DFT results

| formula | symmetry | system | theory | remark | result | observed |
|---|---|---|---|---|---|---|
| HgTeSe₂ | C2/m, monoclinic | - | evGW0@r2SCAN | - | calculated smallest direct gap 1.245 eV | - |
| MgNi2In4 | R-3m | (10-11) surface, 3.7 Å film | HSE06 | - | work function 3.99 eV | - |
| Rb2K2CdP2 | R-3m | - | PBEsol | - | elastic Debye temperature 170.7 K | - |
| BaGaAl | P4/nmm, tetragonal | (100) facet, 6.7 Å thin film | PBEsol+D3(BJ) | - | work function 2.99 eV | - |
| NbSe₂ | P6₃/mmc, hexagonal | - | rVV10 | - | density of states within about 0.4 eV of the Fermi level 0.643 states/eV per atom | - |
| Ag₂ZnSnS₂Te₂ | Fmm2, orthorhombic | neutral vacancy on the Ag sublattice (V_Ag), pure-element reservoirs, 32-atom supercell | r²SCAN | - | formation energy 0.17 eV | - |
| YPd3Au4 | I4/mmm | (100) surface, 4.1 Å film | HSE06 | doubtful | density of states within about 0.2 eV of the Fermi level 0.336 states/eV per atom | - |
| CdS | R3m, rhombohedral | (112̄0) facet, 10.3 Å thin film | r2SCAN+D3(BJ)-ATM | - | calculated smallest direct gap 2.092 eV | bulk CdS (hexagonal, P63mc): band gap = 2.53 eV |
| ZnCuSn₂O₆ | R3, rhombohedral | - | r²SCAN | - | magnetic moment 0.10 μB per atom | - |
| BeGeN₂ | Pna2₁, orthorhombic | (100) facet, 12.9 Å thin film | optB86b-vdW | doubtful: it includes the strain energy of another functional's geometry | surface energy 2.36 J/m² | - |
| SrPdGe3 | I4mm | neutral Sr vacancy, 25-atom cell | LDA | - | density of states within about 0.4 eV of the Fermi level 0.383 states/eV per atom | - |
| Y₃Cu₂Ga₉ | C2/m, monoclinic | - | r²SCAN | - | lattice constant a 12.84 Å; lattice constant b 9.846 Å; lattice constant c 4.163 Å | - |
| CsK₂OsO₄ | I4̄m2, tetragonal | (100) facet, 12.8 Å thin film | PBEsol | - | magnetic moment 0.12 μB per atom | - |
| Nb6Cu7 | R-3m | - | PET-MAD-S 1.6 (machine-learned potential) | - | elastic constant C44 62.11 GPa; Poisson's ratio (Hill average) 0.316; longitudinal speed of sound in a polycrystal 5.348 km/s; transverse speed of sound in a polycrystal 2.776 km/s; elastic Debye temperature 379.6 K | - |
| LaCuZnGa₂ | I4̄m2, tetragonal | - | r²SCAN | - | calculated band gap 0.00 eV | - |
| BaSrTiS4 | I4mm | - | r²SCAN | doubtful: the gap is so narrow that the bands may be crossed or inverted | calculated band gap 0.12 eV | - |
| MgVO₃ | Cmcm, orthorhombic | In on the Mg site (In_Mg), sublattice concentration 1/6 | PBEsol | - | substitution energy 4.41 eV | - |
| alpha-GeTe | R3m, rhombohedral | Ti on the Ge site (Ti_Ge), sublattice concentration 1/16 | r²SCAN | doubtful | largest spin moment on one atom 1.647 μB | - |
| CsKNa₂Te₂ | P3̄m1, trigonal | (101̄0) facet, 9.3 Å thin film | HSE12 | - | calculated band gap 2.19 eV | - |
| Ca₃HfZr₂N₆ | C2/m, monoclinic | (100) facet, 7.0 Å thin film | HSEsol | doubtful: it includes the strain energy of another functional's geometry | surface energy 1.15 J/m² | - |
| CdZnTe2 | I-42d | - | HSE06 | - | calculated band gap 1.78 eV | - |
| Hf₂NbPd₉ | P4/mmm, tetragonal | Zr on the Hf site (Zr_Hf), sublattice concentration 1/4 | r2SCAN+rVV10 | - | substitution energy 0.18 eV | - |
| Be₄CdTe₅ | I4̄m2, tetragonal | (100) facet, 8.1 Å thin film | HISS+SOC | - | calculated band gap 2.25 eV | - |
| C3N | Cmmm | S substituting for N, 25% S | rVV10 | - | calculated gap between filled and empty levels 0.000 eV | - |
| YAgTiS4 | Imma | - | HSE06 | - | median energy of the optical transitions 4.709 eV | - |
| SrCuO₆I | P312, trigonal | neutral H interstitial (Hᵢ), 27 atoms per supercell | r2SCAN+D3(BJ)-ATM | - | net spin moment of the cell 5 μB; largest spin moment on one atom 1.022 μB | - |
| Cs₄AsI | R3̄m, rhombohedral | neutral vacancy on the Cs sublattice (V_Cs) (next to 1 As), pure-element reservoirs, 24-atom supercell | LDA | doubtful: it includes the strain energy of another functional's geometry | formation energy 1.45 eV | - |
| Au₃Ag₂In₃ | C2/m, monoclinic | Mg on the In site (Mg_In) (next to 4 Ag and 6 Au), sublattice concentration 1/9 | r²SCAN | - | lattice constant a 9.338 Å; lattice constant b 3.711 Å; lattice constant c 9.309 Å; mean distance from the doped site to its 10 nearest neighbours 2.899 Å; change in volume per atom -1.631 % | - |
| CdAt₂ | R3̄m, rhombohedral | - | rVV10 | - | volume 39.7 Å³ per atom | - |
| InGa₄Al₃N₈ | Cm, monoclinic | B on the Al site (B_Al) (site 3 of 3), sublattice concentration 1/9 | HSE06 | doubtful: the cell isn't fully relaxed | substitution energy 2.54 eV | - |
| AgGaO2 | Pna21 | Zn substituting for Ga, 1 in 8 | r2SCAN+D3(BJ)-ATM | - | net spin moment of the cell 1 μB; largest spin moment on one atom 0.140 μB | - |
| Nb₃GaC₂ | P6₃/mmc, hexagonal | Zn on the Ga site (Zn_Ga), sublattice concentration 1/8 | r²SCAN | - | substitution energy 0.57 eV | - |